DFT results

## CaCo2Si2 in P4/nmm
r2SCAN results
nearest neighbours (Co–Si): 2.27 Å
nearest neighbours (Ca–Co): 2.99 Å

## Mg2ZrRh4Sn in P4/mmm
r2SCAN results
plasma frequency: 3.34 eV
rms Fermi velocity: 5.16 ×10⁵ m/s
resistivity times mean free path: 26.4 ×10⁻¹⁶ Ω m²
lowest plasma frequency: 3.23 eV
highest plasma frequency: 3.39 eV
resistivity times mean free path along best axis: 25.5 ×10⁻¹⁶ Ω m²